Computed values

Mg₆NbO₈ (magnesium niobium oxide) (Cmmm, no. 65) was studied in r²SCAN with independent particles and G0W0's gap, where its ν_d equals 29.8, its difference in optical absorption threshold between polarizations equals 1.01 eV, its independent-particle electronic dielectric constant equals 3.38, its theoretical maximum solar cell efficiency for a film 500 nm thick equals 0.6 % and its linear absorption coefficient at a wavelength of 589 nm equals 0.00 per μm.